DFT results

LuSc₂InN₄ in Pmmm by PET-OMat-S (machine-learned potential) → lowest optical phonon at the zone centre (negative if imaginary) 110.8 cm⁻¹, mean lattice thermal conductivity at 300 K 9.055 W/(m K), mean lattice thermal conductivity at 300 K with a single isotope of each element 9.059 W/(m K)
Li6PO5Br in F-43m, on the lattice of Li6PO5Cl by DFT (PBEsol) → lowest optical phonon at the zone centre (negative if imaginary) 84.76 cm⁻¹, mean electronic relative permittivity 2.939, long-wavelength refractive index (mean over directions) 1.714, birefringence (extraordinary less ordinary index) 0.000
Ga2Al2BP5 in R3m by PET-OMat-S+D3(BJ) (machine-learned potential) → lowest optical phonon at the zone centre (negative if imaginary) 61.29 cm⁻¹
VNb in P4/nmm by optPBE-vdW → lowest optical phonon at the zone centre (negative if imaginary) 113.0 cm⁻¹
Ca₆InGaO₂ in Fm3̄m, external pressure of 2 GPa by DFT (PBEsol) → lowest optical phonon at the zone centre (negative if imaginary) 38.44 cm⁻¹
WAu₂ in Immm by PET-OMat-S (machine-learned potential) → lowest optical phonon at the zone centre (negative if imaginary) 70.54 cm⁻¹
ZrCoNiZn in F4̄3m by hybrid DFT (HSE06) → lowest optical phonon at the zone centre (negative if imaginary) 167.2 cm⁻¹
Fr₂HfF₆ in P3̄m1 by r²SCAN+D3(BJ)-ATM → lowest optical phonon at the zone centre (negative if imaginary) 45.16 cm⁻¹, mean electronic relative permittivity 2.338, long-wavelength refractive index (mean over directions) 1.529, birefringence (extraordinary less ordinary index) -0.027
SiO₂ in C2, under biaxial strain of -1.6% in the (010) plane by SevenNet-0+D3(BJ) (machine-learned potential) → lowest optical phonon at the zone centre (negative if imaginary) 35.56 cm⁻¹
W₂Nb₂Si₇Ge in I4mm by DFT (r2SCAN) → lowest optical phonon at the zone centre (negative if imaginary) 153.4 cm⁻¹
IrAg7 in Fm-3m by DFT (PBEsol) → lowest optical phonon at the zone centre (negative if imaginary) 81.63 cm⁻¹
AgTi₄ in I4/mmm by DFT (PBEsol) → lowest optical phonon at the zone centre (negative if imaginary) 97.57 cm⁻¹